DFT results

According to HSE06, an O vacancy near the interface of amorphous Al2O3 on ZnO(11-20) (1.7 Å into the amorphous Al2O3 from interface 1, at a site bonded to 3 Al) (remark: one site in one model; one charge is only metastable; a nearby site is lower; a lower state of another sort isn't counted; a lower structure may be missing; this method missed its lab check; includes rebonding) has an ET,vert(+1→+2) − EV(ZnO) of 0.72 eV, a reorganisation energy released in charge state +2 after vertical charge transition from +1 of 2.93 eV and a mass-weighted distortion ΔQ (+2/+1) of 13.6 amu^½ Å.